Calculated properties

Within HSE06, Sc on Hf's site next to Zr on Hf's site in monoclinic HfO2 in P21/c (charge +1, spin 1, about C1 symmetry, nucleus: O with 2 Hf at 2.16 to 2.26 Å and 1 Sc at 2.19 Å, 2.73 Å from the atom with the most spin) is found to have a principal ¹⁷O hyperfine value (smallest in size) of 28.0 MHz, a principal ¹⁷O hyperfine value (middle in size) of 35.8 MHz, a principal ¹⁷O hyperfine value (largest in size) of -141 MHz and a core-polarization part of the isotropic ¹⁷O hyperfine coupling of 52.1 MHz. Within PBEsol on HSE06 geometries, a Be atom occupying a Ga lattice site (Be_Ga) in monoclinic gallium sesquioxide (charge +1, spin 1, on the Ga site with 4 O at a mean 1.84 Å, about C1 symmetry, nucleus: Ga with 6 O at 1.92 to 2.15 Å, 2.15 Å from the atom with the most spin, mean of 2 alike) (remark: a lower, rearranged state exists; the isotropic part lacks core polarization) is found to have an isotropic ⁶⁹Ga hyperfine coupling a of -23.5 MHz and an axial ⁶⁹Ga hyperfine coupling b (A∥ = a + 2b) of -0.12 MHz. An ordered monolayer of the carboxylic acid C7HF5O2 (R-COOH → RCOO* + H*, R = pentafluorophenyl, H* on a surface anion) on bare TiO2(110) in the rutile structure (3.49 molecules/nm², 2 per cell) was studied in BEEF-vdW on rev-vdW-DF2 geometries (remark: this kind of calculation missed its lab check; sensitive to the slab's thickness; such changes were mostly too negative), where its change in work function on coating (the step in the vacuum level, with no band bending) equals 0.21 eV. N_i diffusion in Re (rhenium) in P63/mmc (fastest direction: [001], at 1 bar NH3 and 1 bar H2, dilute limit, compound formation neglected) was studied in r2SCAN + harmonic transition-state theory (remark: this method missed its lab check on diffusivities), where its log10 of the permeability in atoms/(m s) (100 °C) equals -13.8, its log10 of the permeability in atoms/(m s) (400 °C) equals 3.4 and its log10 of the permeability in atoms/(m s) (800 °C) equals 11.6. Within TASK on r2SCAN+rVV10 geometries, a short-circuited metal-ferroelectric-metal capacitor with (001)-oriented Pca21 Hf0.5Zr0.5O2 and RuAl(110) electrodes (8 cation planes thick, ordered alloy, CsCl-type RuAl strained to fit the film, abrupt single-domain model, polarization counted from cubic fluorite, with 1/2 O removed and 1/2 F added for each outermost cation at its top interface, at the top electrode) (remark: the same calculation in r2SCAN+rVV10 missed its lab check; includes any change in the interface's bonding) is found to have a change in the electron barrier on polarization switching (pointing away from the electrode minus toward it) of -0.81 eV. Within PBEsol ΔSCF on HSE06 geometries, a Hf atom (bonded to 7 O at 2.05 to 2.52 Å; 4.7 Å from the defect's centre; 0.7 Å into the amorphous HfO2 from the interface) at an O vacancy with added H (charge +3; 1.1 Å into the amorphous In3GaZn2O8 from the interface) in a stack of bilayer of a-HfO2 on top of a-In3GaZn2O8 (remark: atoms' shifts narrowly missed their lab check; one small model of the interface; includes a wider rearrangement of the stack; atoms move off their sites; the passivant doesn't stay bonded at the defect; the frozen core made Hf's shifts 21% too large in test molecules) is found to have a core-level Hf 4f binding-energy shift (relative to the same atom without the defect) of 0.53 eV, an initial-state part of the Hf 4f shift (relative to the same atom without the defect) of 0.54 eV and a final-state (screening) part of the Hf 4f shift (relative to the same atom without the defect) of -0.01 eV. The La-Hf pair (La_Al–Hf_Al) in sapphire (aluminum(III) oxide) (charge +2, spin 1/2, about C1 symmetry, nucleus: Al with 6 O at 1.78 to 2.03 Å, 1.97 Å from the atom with the most spin) was studied in DD-PBE0 on HSE06 geometries, where its quadrupole coupling eQVzz/h of ²⁷Al equals 5.39 MHz and its net spin on the atom (in its Voronoi cell) equals -0.008 electrons. Sn_Si at the C core of the 90° Shockley partial dislocation in SiC (carborundum) in F-43m (Burgers vector 1/6⟨112⟩, line along ⟨110⟩, glide plane (111), core structure: glide set, with the double-period reconstruction, one defect per 12.3 Å of line) was studied in r²SCAN (remark: this method missed its lab check in Si), where its binding energy to the dislocation (positive if they attract, Fermi level 0.52 eV above the valence band) equals 1.02 eV and its binding energy to the dislocation (positive if they attract, Fermi level 1.72 eV above the valence band) equals 1.02 eV.